Simulation summary

According to r2SCAN meta-GGA, orthorhombic YAg2Ga2 intermetallic (space group Fmmm) has an electronic density of states near the Fermi level (within about 0.4 eV) of 0.474 states/eV per atom and a frequency of the highest optical mode at Γ in the computed cell of 250.8 1/cm.
According to GGA-PBEsol, AgNb2B6 (space group P6/mmm) (remark: without LO-TO splitting) has a highest phonon wavenumber at q = 0 (without LO–TO splitting) of 860 1/cm.
At the HSE06 hybrid DFT level, monoclinic InAl2GaAs2Sb2 (space group Pm) shows an E_f of -0.4 eV per atom.
According to PET-OMat-S (machine-learned potential), tetragonal barium cadmium antimonide BaCd2Sb (space group P4mm) (remark: without LO-TO splitting) has a highest phonon wavenumber at q = 0 (without LO–TO splitting) of 112 1/cm.
At the GGA-PBEsol level, rhombohedral Ba2AsI (space group R-3m) (remark: doubtful) shows a harmonic average of the effective mass of holes over crystal directions of 1.100 m_0.
According to revPBE0, rhombohedral zinc bismuth tin oxide ZnBi2SnO6 (space group R3) has a calculated minimum direct band gap of 5.243 eV.
At the PET-MAD-S 1.6 (machine-learned potential) level, PbGeSi8 (space group R3m) shows an E_f of 0.2 eV per atom.
According to GGA-PBEsol, TaTiGe2Si2 (space group Amm2) (remark: without LO-TO splitting) has a highest phonon wavenumber at q = 0 (without LO–TO splitting) of 308 1/cm.
According to GGA-PBEsol, hexagonal VSi2 (+2% biaxial strain in (11-20), no Poisson relaxation) (remark: without LO-TO splitting) has a highest phonon wavenumber at q = 0 (without LO–TO splitting) of 395 1/cm.
According to GGA-PBEsol, Heusler MnPd2Ge (space group Fm-3m) has a lowest zone-centre optic mode frequency (negative when imaginary) of 105.0 1/cm.
At the PBEsol+DMFT level, Co2Fe3 (space group C2/m) shows a largest persistent d-electron local moment in the paramagnet of 2.126 Bohr magnetons and a maximum equal-time d-shell moment of 2.531 Bohr magnetons.
At the DFT-LDA level, tetragonal Zn2OS (space group I-42d) shows a calculated minimum direct band gap of 1.092 eV.